First-principles data

When an O atom (bonded to 2 Ga and 1 Zn; 3.33 Å from the defect) at interstitial H (charge +1; as a hydroxyl; nearest metals Ga at 2.4 Å, Zn at 2.7 Å, Zn at 2.9 Å, Zn at 2.9 Å and Ga at 3.1 Å) in low-density a-InGaZnO4 (ρ = 5.24 g/cm³) is calculated with r2SCAN (remark: such values missed their lab check; a learned potential made the glass), the quadrupole coupling C_Q of ¹⁷O is -3.90 MHz and the field-gradient asymmetry η is 0.86.